Computed values

According to r2SCAN, hawleyite (CdS) ((111) plane strained biaxially by +2%) has a theoretical direct band gap of 1.382 eV. Experimentally, unstrained CdS (zincblende, F-43m) has a band gap of 2.4 eV (300 K, direct).